Computed values

Task: estimate the DFT-r2SCAN result for hexagonal WC.
Answer: cell length a 2.913 angstrom and c-axis lattice parameter 2.836 angstrom
As measured, it has a = 2.903, c = 2.833 Å (hexagonal).

Task: estimate the DFT-r2SCAN result for La2NiCdSb4 (P-4m2).
Answer: cell length a 4.373 angstrom and c-axis lattice parameter 10.95 angstrom

Q: What does DFT-r2SCAN give for VCo7 (P-6m2) (remark: doubtful)?
A: The cell length a is 4.994 angstrom and the c-axis lattice parameter is 4.020 angstrom.

Q: What does DFT-r2SCAN give for ZrCr6Ge6 (P6/mmm)?
A: The cell length a is 5.016 angstrom and the c-axis lattice parameter is 8.235 angstrom.